Computed values

Crystal  System  Theory  Remark  Result
free-standing (100) slab of tetragonal (P42/nmc) Hf0.5Zr0.5O2 with 8 cation layers  Miller indices referred to a 3.6 × 3.6 × 5.2 Å cell, alternating Hf and Zr planes, 2×1 supercell, clean surfaces  r2SCAN+rVV10  not checked against measurements; it may have no barrier to the lower form; only metastable  ECN of cation layer 1 from the higher-vacuum-level face 4.3; ECN of cation layer 2 from the higher-vacuum-level face 6.4; ECN of cation layer 3 from the higher-vacuum-level face 6.5; ECN of cation layer 4 from the higher-vacuum-level face 6.5; ECN of cation layer 5 from the higher-vacuum-level face 6.5; ECN of cation layer 6 from the higher-vacuum-level face 6.9
a free-standing (100) film of 12 cation layers cut from antipolar orthorhombic (Pbca) ZrO2  indexed on a 10.1 × 5.3 × 5.1 Å cell, bare  r2SCAN+rVV10  not checked against measurements  eff. coordination no., cation layer 1 from the surface, avg. of both faces 5.4; eff. coordination no., cation layer 2 from the surface, avg. of both faces 6.8; eff. coordination no., cation layer 3 from the surface, avg. of both faces 6.9; eff. coordination no., cation layer 4 from the surface, avg. of both faces 6.8; eff. coordination no., cation layer 5 from the surface, avg. of both faces 6.8; eff. coordination no., cation layer 6 from the surface, avg. of both faces 6.8
unsupported (0001) slab of corundum-type α-Al2O3 (space group R-3c) containing 8 cation layers  indices based on a 4.8 × 4.8 × 13.0 Å unit cell, bare surfaces  r2SCAN+rVV10  not checked against measurements  eff. coordination no., cation layer 1 from the surface, avg. of both faces 4.3; eff. coordination no., cation layer 2 from the surface, avg. of both faces 5.9; eff. coordination no., cation layer 3 from the surface, avg. of both faces 5.8; eff. coordination no., cation layer 4 from the surface, avg. of both faces 5.8
freestanding anatase (I41/amd) TiO2 (101) slab with 4 cation layers  2 by 1 cell, each surface having taken up 5 H2O for every 39 Å²  r2SCAN+rVV10  not checked against measurements  eff. coordination no., cation layer 1 from the surface, avg. of both faces 5.7; eff. coordination no., cation layer 2 from the surface, avg. of both faces 6.0
substrate-free HfO2 film 5 cation layers thick, cut parallel to the (211) plane of the antipolar Pbca crystal  indices based on a 10.0 × 5.2 × 5.0 Å unit cell, +3% in-plane biaxial strain, no adsorbates  r2SCAN+rVV10  not checked against measurements  ECN of cation layer 1 from the higher-vacuum-level face 5.3; ECN of cation layer 2 from the higher-vacuum-level face 6.8; ECN of cation layer 3 from the higher-vacuum-level face 6.8; ECN of cation layer 4 from the higher-vacuum-level face 6.6; ECN of cation layer 5 from the higher-vacuum-level face 5.4
unsupported ultrathin film of rutile-phase GeO2 (P42/mnm) consisting of 8 cation planes parallel to (100)  bare surfaces  r2SCAN+rVV10  not checked against measurements  eff. coordination no., cation layer 1 from the surface, avg. of both faces 4.8; eff. coordination no., cation layer 2 from the surface, avg. of both faces 6.0; eff. coordination no., cation layer 3 from the surface, avg. of both faces 6.0; eff. coordination no., cation layer 4 from the surface, avg. of both faces 6.0
unsupported w-GaN(11-20) film (P6_3mc, 10 cation layers)  1 H2O adsorbed on each surface per 29 Å² cell  r2SCAN+rVV10  not checked against measurements  eff. coordination no., cation layer 1 from the surface, avg. of both faces 3.4; eff. coordination no., cation layer 2 from the surface, avg. of both faces 4.0; eff. coordination no., cation layer 3 from the surface, avg. of both faces 4.0; eff. coordination no., cation layer 4 from the surface, avg. of both faces 4.0; eff. coordination no., cation layer 5 from the surface, avg. of both faces 4.0
substrate-free film of 8 cation planes cut parallel to (100) from a halite-type MgO crystal (Fm-3m)  2 by 2 cell, each surface having taken up 2 NH3 for every 35 Å²  r2SCAN+rVV10  not checked against measurements  eff. coordination no., cation layer 1 from the surface, avg. of both faces 5.4; eff. coordination no., cation layer 2 from the surface, avg. of both faces 6.0; eff. coordination no., cation layer 3 from the surface, avg. of both faces 6.0; eff. coordination no., cation layer 4 from the surface, avg. of both faces 6.0